Calculated properties

[DFT-r2SCAN] Zr₃Al₂O in No. 213: first-step mass uptake from ice = 1.6 %